DFT results

Formula  Space group  Case  Method  Result
LiTi$_{16}$Nb$_{8}$Ge$_{16}$  P4/m  spin-restricted  r2SCAN meta-GGA  density 6.75 g/cm3; cohesive energy 5.25 eV per atom; D(E$_{F}$) 0.464 per eV per atom
InAl$_{31}$N$_{32}$  P$\bar{4}$3m  -  r2SCAN meta-GGA  density 3.44 g/cm3; formation energy with respect to competing phases 33 meV atom⁻¹; cohesive energy 5.72 eV per atom